compound & system & theory & remark & energy of molecular adsorption, with negative values meaning bound [eV] \\
\hline
OH-terminated amorphous SiO2 (4.1 OH nm⁻²) & bis(acetylacetonato)dicarbonylruthenium adsorbed on a full inhibitor layer of (dimethylamino)trimethylsilane (bound by SiMe3(NMe2) + H* → SiC3H9* + C2H7N; 2.8 per nm²), 1.45 nm² surface unit cell & rev-vdW-DF2//r²SCAN+rVV10 & not checked against measurements; one patch of a glass that a learned potential made; the slab has a lower form & -0.74 \\